the 180° domain wall on (110) in polar orthorhombic (Pca21) Hf0.5Zr0.5O2 (with the tetragonal pattern kept and the polar layers shifted by half a cell, cations ordered in planes that alternate along a) was studied in HSE06 on r2SCAN+rVV10 geometries (remark: not checked against measurements), where its σ$_{DW}$ equals 337.1 mJ/m² and its DW motion barrier for a uniform one-step displacement of the whole wall, O confined to its cation tetrahedron equals 20.3 mJ/m².
the 180° domain wall on (010) in polar orthorhombic (Pca21) ZrO2 (with the tetragonal pattern kept and the polar layers in register, strained across the polar axis by -1.5% along a and 0% along b) was studied in DFT (PBEsol) (remark: not checked against measurements; the cell's two walls differ), where its σ$_{DW}$ equals 301.1 mJ/m² and its DW motion barrier for a uniform one-step displacement of the whole wall, O confined to its cation tetrahedron equals 35.5 mJ/m².